Computed values

spin-polarized r2SCAN+rVV10 on geometries relaxed without spin gives a short-circuited RuO$_2$(100)/HfO$_2$(001)/RuO$_2$(100) capacitor with O-terminated electrodes and monoclinic P21/c HfO$_2$ (8 cation planes thick, clamped to the polar phase's lattice, twofold axis a along the polar phase's long axis, rutile RuO2 strained to fit the film, single domain) (remark: the same calculation in HSE06 missed its lab check; an electrode reconstructed; an interface reacted) an electron barrier (mean of both interfaces) of 3.04 eV and a hole barrier (mean of both interfaces) of 1.58 eV.

PBEsol on HSE06 geometries gives Ir on Ti's site in tetragonal SrTiO3 (I4/mcm) (charge +1, spin 1, about C1 symmetry, nucleus: Ti with 6 O at 1.86 to 2.11 Å, 3.99 Å from the atom with the most spin, mean of 2 alike) (remark: hardly checked against measurements for such a metal; some of the distortion may be the host's own) an isotropic ⁴⁷Ti hyperfine coupling a of 0.52 MHz and an axial ⁴⁷Ti hyperfine coupling b (A∥ = a + 2b) of -0.06 MHz.

r²SCAN predicts that an Sb atom occupying an Ni site in amorphous Ni$_{60}$Nb$_{40}$ (avg. over sites) (remark: not checked against measurements; a learned potential made the glass; only 2 sites gave a value) has a substitution energy (against bulk Sb and bulk Ni) of 0.61 eV.

TASK predicts that an Mg atom on the Ga site of a Ga dangling bond backed by three N, near the interface of Si$_3$N$_4$ on the polar faces of Al$_{0.25}$Ga$_{0.75}$N (0.6 Å from interface 1 on the Al$_{0.25}$Ga$_{0.75}$N side, metal-face Al$_{0.25}$Ga$_{0.75}$N(0001) in contact with Si$_3$N$_4$) (remark: one site in one model; shallow levels aren't counted; the defect moves or rebonds away from this site) has a stable charge with the Fermi level at the VBM of Al0.25Ga0.75N of 0.00 e and a stable charge with the Fermi level at the CBM of Al0.25Ga0.75N of -2 e.

LAK on r2SCAN geometries predicts that a Ga atom (bonded to 4 O; to 5 O without the defect; 2.22 Å from the defect) at an O vacancy holding one H (charge +1; as H on metal; the missing O was bonded to 3 Ga; nearest metals Ga at 1.9 Å, Ga at 2.2 Å, Ga at 2.2 Å, Ga at 3.2 Å and Ga at 3.4 Å) in a-Ga$_2$O$_3$ (remark: such values missed their lab check; a learned potential made the glass) has a quadrupole coupling C_Q of ⁷¹Ga of 52.5 MHz.

r²SCAN predicts that an O atom (bonded to 2 In and 1 Ga; 2.89 Å from the defect) at an O vacancy holding one H (charge +1; as H on metal; the missing O was bonded to 2 In, 1 Ga and 1 Zn; nearest metals In at 2.0 Å, Zn at 2.1 Å, In at 2.4 Å, Ga at 3.0 Å and Ga at 3.3 Å) in amorphous InGaZnO_x (In/Ga/Zn molar ratio 1/3/2) (remark: not checked against measurements; a learned potential made the glass; without the cell's charged background, about 0.2 eV higher per unit of positive charge; with the core hole its sign may differ) has an initial-state O 1s binding-energy shift (relative to its element's mean in the defect-free film) of -0.01 eV and an initial-state O 1s binding-energy shift (relative to the same atom without the defect) of -0.02 eV.

RPBE gives cubic RhSi (P2$_1$3) (B20 structure, (001)[010] slip system sheared, remaining stresses relaxed) (remark: not checked against measurements) an engineering shear strain at the peak stress of 15.8 %.

DD-RSH-CAM predicts that Si on Zn's site in zinc-blende ZnS (F-43m) (remark: a charge may not be stable) has a transition level above valence band (0/-1) of 4.06 eV and a transition level below conduction band (0/-1) of 0.04 eV.